## Pd4Ag2Hg [Immm]
PBEsol results
density of states within about 0.4 eV of the Fermi energy: 0.752 states/eV per atom
Hill shear modulus: 47.34 GPa
Hill Young's modulus EH: 129.2 GPa
Γ-point frequency of the computational cell's topmost phonon branch: 201.7 cm-1
ΔH_mix relative to Pd4Ag3 (Immm) and Pd4Hg3 (Immm): -4.156 meV per atom
Poisson's ratio from the Hill-averaged bulk and shear moduli: 0.365

## FeCo4 [P-6m2]
r²SCAN results
density of states within about 0.4 eV of the Fermi energy: 0.899 states/eV per atom
spin polarization ratio near the Fermi energy: -72.40 %
maximum local spin moment: 2.651 μ_B

## tricobalt nitride (Co3N) [P6322]
SOGGA results
density of states within about 0.4 eV of the Fermi energy: 1.274 states/eV per atom
spin polarization ratio near the Fermi energy: -49.52 %
maximum local spin moment: 0.945 μ_B

## La4P3F [Cmmm]
HSE06 results
density of states within about 0.4 eV of the Fermi energy: 0.331 states/eV per atom

## ordered Zr0.25Ti0.75Si0.875Ge0.125 [Cm], Zr(Ti) (q = 0) center (site 3 of 5), supercell of 32 atoms
r2SCAN+SOC results
density of states within about 0.4 eV of the Fermi energy: 0.355 states/eV per atom

## CoAgCu [C2/m], Cu(Co) (q = 0) center, supercell of 36 atoms
r²SCAN results
density of states within about 0.4 eV of the Fermi energy: 0.514 states/eV per atom
spin polarization ratio near the Fermi energy: -48.27 %
net spin magnetization integrated over the cell: 20.91 μ_B
maximum local spin moment: 2.035 μ_B

## indium monotelluride (InTe) [Fm-3m], S(Te) center, 1 out of 16
PBEsol results
density of states within about 0.4 eV of the Fermi energy: 0.423 states/eV per atom

## Cs2VCl4Br2 [I4/mmm], Rb(Cs) center, 1 out of 8
r2SCAN+D3(BJ) results
density of states within about 0.4 eV of the Fermi energy: 0.163 states/eV per atom
spin polarization ratio near the Fermi energy: 98.23 %
net spin magnetization integrated over the cell: 4 μ_B
maximum local spin moment: 1.006 μ_B

## YScB4 [P6/mmm], Zr substituting for Y, 1 in 9
PBEsol results
density of states within about 0.4 eV of the Fermi energy: 0.309 states/eV per atom

## Mg3Y2Co2 [Cmmm], Va(Y) (q = 0) center, supercell of 35 atoms
r²SCAN results
density of states within about 0.4 eV of the Fermi energy: 0.652 states/eV per atom
spin polarization ratio near the Fermi energy: -20.79 %
net spin magnetization integrated over the cell: 8.444 μ_B
maximum local spin moment: 1.630 μ_B

## Mo5RuPtAl [Pmm2]
PBEsol results
density of states within about 0.4 eV of the Fermi energy: 0.617 states/eV per atom

## Ti3WCu2 [P4/mmm], Pd(Cu) center, doped with 25% palladium
LDA results
density of states within about 0.4 eV of the Fermi energy: 1.046 states/eV per atom